Task: estimate the DFT (r2SCAN) result for a single zinc impurity atom in Fe2Si3 (P-3m1).
Answer: heat of solution of Zn 0.63 eV, heat of solution of Zn at saturation 0.63 eV and change of volume by one atom of Zn 6.3 Å³

Q: What does DFT (r2SCAN) give for a single zinc impurity atom in PdCo8 (I4/mmm)?
A: The heat of solution of Zn is -0.12 eV, the heat of solution of Zn at saturation is 1.25 eV and the change of volume by one atom of Zn is -2.9 Å³.

Task: estimate the DFT (r2SCAN) result for a dilute Zn solute in MnCoGe4 (I4/m).
Answer: heat of solution of Zn -0.29 eV, heat of solution of Zn at saturation -0.27 eV and change of volume by one atom of Zn -1.2 Å³

Q: What does DFT (r2SCAN) give for a dilute Zn solute in ZrTa2N (P4/nmm)?
A: The heat of solution of Zn is 0.55 eV, the heat of solution of Zn at saturation is 0.90 eV and the change of volume by one atom of Zn is -3.6 Å³.

Task: estimate the DFT (r2SCAN) result for a single zinc impurity atom in HfScN2 (R-3m).
Answer: heat of solution of Zn 1.16 eV, heat of solution of Zn at saturation 1.16 eV and change of volume by one atom of Zn -1.8 Å³

Q: What does DFT (r2SCAN) give for a dilute Zn solute in Mo3Si4 (I4/mmm)?
A: The heat of solution of Zn is 0.62 eV, the heat of solution of Zn at saturation is 0.62 eV and the change of volume by one atom of Zn is 1.3 Å³.

Task: estimate the DFT (r2SCAN) result for a single zinc impurity atom in Mo3N2 (R-3m).
Answer: heat of solution of Zn 0.99 eV, heat of solution of Zn at saturation 1.15 eV and change of volume by one atom of Zn -0.8 Å³

Q: What does DFT (r2SCAN) give for a single zinc impurity atom in MoW (Fd-3m)?
A: The heat of solution of Zn is 0.85 eV, the heat of solution of Zn at saturation is 0.95 eV and the change of volume by one atom of Zn is -1.9 Å³.

Q: What does DFT (r2SCAN) give for a single zinc impurity atom in Co6GeB2 (Immm)?
A: The heat of solution of Zn is 0.18 eV, the heat of solution of Zn at saturation is 0.30 eV and the change of volume by one atom of Zn is 0.1 Å³.